Simulation summary

Compound, Space group, Case, Theory, Remark, Result
Y2RuCo3, "R-3m, rhombohedral", -, MS2, doubtful, cell volume per atom 16.0 Å³/atom
BaAg2As2, "I4/mmm, tetragonal", +1.6% axial strain in the [001] direction, PET-MAD-S 1.6 (machine-learned potential), -, elastic strain energy 1.068 meV atom⁻¹; applied uniaxial stress (σ > 0 for tension) 0.942 GPa
ordered W0.75Mo0.25O3, "Pmm2, orthorhombic", -1% equibiaxial strain in (010), GGA-PBEsol, doubtful, electron effective mass m* 0.23 m0
Pb3Si4C2Ge5, "R3m, rhombohedral", in the unit cell of Sn3Si4C2Ge5, rSCAN, -, theoretical band gap 0.00 eV
VPtS4, "P2/m, monoclinic", -, r²SCAN, -, net spin moment 0.18 μB per atom
Sc4Sb2BiP, "P-3m1, trigonal", -, BEEF-vdW, -, cell volume per atom 24.5 Å³/atom
ordered In0.6Al0.4P0.4As0.6, "Imm2, orthorhombic", -, GGA-PBEsol, -, enthalpy of formation -0.29 eV atom⁻¹
PrAgO3, R-3c, -, GGA-PBEsol, "doubtful: the run may have ended in a false, metastable or unconverged electronic or spin state", net spin moment 0.00 μB per atom
CdAg4As2, "R-3m, rhombohedral", -, GGA-PBEsol, -, cell volume per atom 18.0 Å³/atom
CoIr3Ge2, "P-6m2, hexagonal", pressure: 4 GPa, GGA-PBEsol, -, cell volume per atom 13.4 Å³/atom
CuBS2, "P21, monoclinic", -0.75% axial strain in the [001] direction, r²SCAN, -, hole effective mass m_h* harmonically averaged over directions 1.371 m0; elastic strain energy 0.383 meV atom⁻¹; applied uniaxial stress (σ > 0 for tension) -0.950 GPa
Ga5Al2As4P3, R3m, -, GGA-PBEsol, -, hole effective mass m_h* harmonically averaged over directions 0.173 m0